Simulation summary

| Formula | Space group | Case | Method | Remark | Result |
|---|---|---|---|---|---|
| amorphous oxide with a metal composition of In:Ga:Zn = 1:1:4 | - | O atom (bonded to 1 In, 1 Ga and 1 Zn at 1.84 to 2.01 Å), pristine, quenched model 6 | r2SCAN meta-GGA | such values missed their lab check; a learned potential made the glass; the sign means little, as η is near 1 | ¹⁷O quadrupole coupling C_Q (eQV_zz/h) 5.06 MHz; ηQ 0.97 |
| α-In2Se3-type AlInSeTe2 monolayer, atomic planes Te/Al/Se/In/Te from bottom to top | - | the polar form is the one with its fourfold metal below, lowest form kept from a search in a 1×1 cell, on the polar form's lattice, space group P3m1 | r2SCAN+rVV10 | not checked against measurements; only roughly relaxed, and may have returned to the polar or another known form | energy relative to the polar form 10.00 meV per 5-atom cell; absolute potential difference between the vacua on its two sides 1.13 V; vertical centre-to-centre distance between the highest and lowest atoms 6.70 angstrom |
| tantalum nitride | #189 | Ni_Ta center, lowest-energy inequivalent site | r2SCAN meta-GGA | not checked against measurements; may not be converged with the cell's size | solution energy of Ni relative to bulk Ni and bulk Ta 3.23 eV |
| elementary step CH3CCH* + * → CH3CC* + H* on W(110) | - | - | optB88-vdW//rev-vdW-DF2 | not checked against measurements | ΔE of reaction with adsorbates at infinite separation 0.00 eV |
| hafnium | #194 | Ge on Hf's site at the I2 stacking fault on (0001) | r2SCAN meta-GGA | not checked against measurements | E_seg at the site nearest the fault plane, negative for binding -0.367 eV |
| Ga on Si's site near the interface of amorphous SiO2 on amorphous InGaZnO4 | - | 5.7 Å into the amorphous SiO2 from interface 2, at a site bonded to 4 O | TASK | one site in one model; involves a charge at which the stack's own anions bond to each other; the same calculation in HSE06 missed its lab check | Fermi level above the amorphous InGaZnO4 VBM at which charge states +1 and -1 have equal formation energy 0.10 eV |
| O interstitial in 2:1:2 (In:Ga:Zn) amorphous In-Ga-Zn oxide | - | site where it relaxes to a peroxide ion in the 0 charge state, with one O coordinated to Zn at 1.94 and 1.95 Å and the other to Ga at 1.90 Å and Zn at 2.10 Å | r2SCAN meta-GGA | a learned potential made the glass; not checked against measurements, and a related check on crystals missed; one site in one model; includes a lasting rearrangement of the glass | (0/-2) CTL above the VBM 0.62 eV |
| thermal ALD of Rh on Rh(111) from alternating pulses of (η5-C5H5)Rh(CO)2 and HCHO | - | doses: 10 Pa for 2 s then 100 Pa for 10 s, with 5 s purges | a mean-field microkinetic model on r2SCAN+rVV10//rev-vdW-DF2 (worse than guessing on published processes) | this model missed its lab check; the model has no sink for the precursor's carbon, so any that stays limits growth; the slab's lower magnetic state isn't used; no growth of Rh, with solid C favoured; that may be false, as this functional puts deposition too far uphill | net GPC (Rh, 200 °C) 0.00 atoms/nm² |
| α-cristobalite SiO2(101) at a hydroxyl coverage of 4.9 nm⁻² (one OH per silanol Si) | - | reaction O-H* + Ti(NEtMe)4 → O-Ti(NEtMe)3* + HNEtMe (first ligand exchange), lateral cell size 1.63 nm² | HSE06-D3(BJ)//r2SCAN+rVV10 with a ωB97M-V cluster correction | not checked against measurements | adsorption energy E_ads of the reactant (negative = exothermic) -1.16 eV; energy of reaction ΔEr (reactants and products both separated) -1.55 eV; reaction energy from isolated reactants to adsorbed products (before desorption) -1.88 eV; ΔE_des (gaseous product) 0.32 eV |
| clean Ta(110) surface | - | surface Ta atom (bonded to 10 Ta, and to S of the adsorbate; level with the adsorbate-free surface's top heavy atom; one of 3 alike) beside reacted H2S (split into S (on Ta) and 2 × H (on Ta)), areal coverage of 0.81 per square nanometer | r2SCAN on r2SCAN+rVV10 geometries | other products may be lower | ground-state Bader charge of Ta 0.22 e; net Bader charge of the core-ionized tantalum atom, core-hole charge included -0.49 e; initial-state Ta 4f7/2 CLS range over like atoms (max − min) 0.23 eV |
| amorphous oxide with a metal composition of In:Ga:Zn = 2:3:1 | - | Ga atom (bonded to 5 O; 3.97 Å from the defect) at an O vacancy (charge 0; the missing O was bonded to 2 In and 2 Ga; nearest metals Ga at 1.6 Å, In at 2.0 Å, In at 2.2 Å, Ga at 2.2 Å and Zn at 3.5 Å) | r2SCAN meta-GGA | such values missed their lab check; a learned potential made the glass | gallium-71 quadrupolar coupling C_Q 17.7 MHz; ηQ 0.38 |
| Ga2O3 (amorphous) | - | Ga atom (neighbours O at 1.83, 1.85, 1.86, 1.93 and 2.31 Å; nearest metal Ga at 2.94 Å; 1.93 Å from the defect) at an O vacancy (charge +2; the missing O was bonded to 3 Ga; nearest metals Ga at 1.9 Å, Ga at 2.2 Å, Ga at 2.9 Å, Ga at 3.0 Å and Ga at 3.2 Å) | HSE06 ΔSCF on r2SCAN geometries | not checked against measurements; a learned potential made the glass; includes a lasting rearrangement of the glass; without the cell's charged background, about 0.2 eV higher per unit of positive charge | ΔBE(Ga 2p) relative to the Ga mean in the defect-free film 0.47 eV |
| monoclinic hafnium oxide | - | Ti_Hf-N_O pair, charge -1, on the O site with 4 Hf at 2.14 to 2.25 Å, atom: Hf with 6 O at 2.04 to 2.25 Å and 1 N at 2.16 Å, 2.2 Å from the defect | r2SCAN meta-GGA | - | ground-state Bader charge of Hf 2.60 e; defect-induced change in the Bader charge on hafnium -0.05 e |
| bare RuAl(110) | - | ordered monolayer of the thiol C4H10S (R-SH → RS* + ½ H2, R = butyl), 3.19 molecules per nm², 2 per cell | r2SCAN+rVV10 on rev-vdW-DF2 geometries | this kind of calculation missed its lab check; r2SCAN+rVV10's magnetism here may be an artefact; such changes were mostly too negative | WF shift vs. uncoated substrate -1.19 eV |
| amorphous LaAlO3 | - | reaction La-O + H2 → La-H + H-O of one molecule with one La-O bond, at one 2.79 Å bond picked for a low transition state, with the attacked La bonded to 6 O, and the leaving O to 4 La at angles of 87°, 127° and 130° to the bond | r2SCAN+rVV10 | barely checked against measurements; a learned potential made the glass; probably about 0.2 eV too low, to judge by coupled cluster on molecules; the search is unsure in glasses with a metal; the attacked bond doesn't fully break | saddle-point energy (isolated molecule + pristine glass taken as zero) 0.28 eV; energy barrier relative to the most stable pre-reaction complex at the bond 0.30 eV |
| amorphous oxide with a metal composition of In:Ga:Zn = 10:1:1 | - | interstitial H (charge 0; as H on metal; nearest metals Zn at 1.7 Å, In at 2.2 Å, In at 2.8 Å, In at 3.0 Å and Ga at 3.2 Å) | HSE06 hybrid DFT | not checked against measurements; a learned potential made the glass; the structure isn't a minimum in HSE06 | energy above the mean of the adjacent charge states, positive if this form is never stable, only the hydride counted at -1 3.12 eV |